Calculated properties

We ran PBEsol on r2SCAN+rVV10 geometries on an unsupported 2-cation-layer (100) slab cleaved from ferroelectric o-HfO2 (Pca21) (P ∥ c, 2 H2O(ads) per face, 25 Å² cell) (remark: the same calculation in r2SCAN+rVV10 missed its lab check) and found that its E_surf (mean of both faces, relative to the crystal and free H2O at 0 K) is -0.18 J m-2.